DFT results

Within DFT-r2SCAN, Mg2PdAg (Fm-3m) is found to have an interband ε2 (0.5 eV) of 36, an interband ε2 (0.75 eV) of 21, an interband ε2 (1 eV) of 6.9, an interband ε2 (1.25 eV) of 3.5, an interband ε2 (1.5 eV) of 2.0 and an interband ε2 (2 eV) of 2.1.
Y3In (I4/mmm) was studied in DFT-r2SCAN, where its interband ε2 (0.5 eV) equals 59, its interband ε2 (0.75 eV) equals 50, its interband ε2 (1 eV) equals 37, its interband ε2 (1.25 eV) equals 34, its interband ε2 (1.5 eV) equals 29 and its interband ε2 (2 eV) equals 18.
Within DFT-r2SCAN, CrCo2Rh (I-4m2) is found to have an interband ε2 (0.5 eV) of 61, an interband ε2 (0.75 eV) of 48, an interband ε2 (1 eV) of 44, an interband ε2 (1.25 eV) of 44, an interband ε2 (1.5 eV) of 42 and an interband ε2 (2 eV) of 35.
Within DFT-r2SCAN, YPdCu4 (P-6m2) is found to have an interband ε2 (0.5 eV) of 121, an interband ε2 (0.75 eV) of 59, an interband ε2 (1 eV) of 28, an interband ε2 (1.25 eV) of 15, an interband ε2 (1.5 eV) of 11 and an interband ε2 (2 eV) of 11.
Nb6GaAl (Pm-3) was studied in DFT-r2SCAN, where its interband ε2 (0.5 eV) equals 113, its interband ε2 (0.75 eV) equals 52, its interband ε2 (1 eV) equals 31, its interband ε2 (1.25 eV) equals 31, its interband ε2 (1.5 eV) equals 28 and its interband ε2 (2 eV) equals 28.
MgAg6Ga4 (P-6m2) was studied in DFT-r2SCAN, where its interband ε2 (0.5 eV) equals 102, its interband ε2 (0.75 eV) equals 69, its interband ε2 (1 eV) equals 31, its interband ε2 (1.25 eV) equals 19, its interband ε2 (1.5 eV) equals 20 and its interband ε2 (2 eV) equals 12.
Within DFT-r2SCAN, Au8Zn3Ga2 (Cmmm) is found to have an interband ε2 (3 eV) of 5.6 and an interband ε2 (5 eV) of 4.0.
NiSi (Pmmn) was studied in DFT-r2SCAN, where its interband ε2 (3 eV) equals 13 and its interband ε2 (5 eV) equals 15.
LaScTiIr2 (I-4m2) was studied in DFT-r2SCAN, where its interband ε2 (0.5 eV) equals 88, its interband ε2 (0.75 eV) equals 43, its interband ε2 (1 eV) equals 29, its interband ε2 (1.25 eV) equals 23, its interband ε2 (1.5 eV) equals 26 and its interband ε2 (2 eV) equals 16.
Within r2SCAN+rVV10, BiIn2S4 (Imma) is found to have an interband ε2 (0.5 eV) of 5.3, an interband ε2 (0.75 eV) of 2.9, an interband ε2 (1 eV) of 1.6, an interband ε2 (1.25 eV) of 1.4, an interband ε2 (1.5 eV) of 1.9 and an interband ε2 (2 eV) of 2.3.
Within DFT-r2SCAN, Sr3AgAl3 (C2/m) is found to have an interband ε2 (3 eV) of 6.8 and an interband ε2 (5 eV) of 4.0.
PdInGa (Pnma) was studied in DFT-r2SCAN, where its interband ε2 (0.5 eV) equals 132, its interband ε2 (0.75 eV) equals 78, its interband ε2 (1 eV) equals 45, its interband ε2 (1.25 eV) equals 30, its interband ε2 (1.5 eV) equals 21 and its interband ε2 (2 eV) equals 16.
Ca4In2O (I41/amd) was studied in DFT-r2SCAN, where its interband ε2 (0.5 eV) equals 8.3, its interband ε2 (0.75 eV) equals 12, its interband ε2 (1 eV) equals 14, its interband ε2 (1.25 eV) equals 20, its interband ε2 (1.5 eV) equals 27 and its interband ε2 (2 eV) equals 19.
Within DFT-r2SCAN, LiPtAl2 (Fm-3m) is found to have an interband ε2 (3 eV) of 6.1 and an interband ε2 (5 eV) of 9.8.
beta-Ti3Au (Pm-3n) was studied in DFT-r2SCAN, where its interband ε2 (0.5 eV) equals 65, its interband ε2 (0.75 eV) equals 55, its interband ε2 (1 eV) equals 49, its interband ε2 (1.25 eV) equals 52, its interband ε2 (1.5 eV) equals 50 and its interband ε2 (2 eV) equals 20.
Zr2Pd2Cu2InGa (P-4m2) was studied in DFT-r2SCAN, where its interband ε2 (0.5 eV) equals 13, its interband ε2 (0.75 eV) equals 25, its interband ε2 (1 eV) equals 32, its interband ε2 (1.25 eV) equals 28, its interband ε2 (1.5 eV) equals 23 and its interband ε2 (2 eV) equals 14.